compound; space group; system; functional; result
Ga4GeSb2Se; I-4; temperature: 300; r²SCAN+rVV10; lattice thermal conductivity along c at 300 K by the Boltzmann equation in r2SCAN 9.47 W/(m K)
Nd2CdO2Se2; P42/nmc; -; r²SCAN with independent particles and HSE06's gap; "Abbe number 13.5; spread of the onset of absorption between polarisations 0.39 eV; electronic permittivity by independent particles 5.78; limiting solar efficiency of a film 500 nm thick 3.7 %; absorption coefficient at 589 nm 0.00 per μm"
Nb5Al2C3; R-3m; -; r2SCAN; phonon-limited resistivity at 300 K along the best direction in r2SCAN, with any correction for spin-orbit coupling 20.64 μΩ cm
Y4ThN4; I4/m; -; r2SCAN; bulk modulus 129 GPa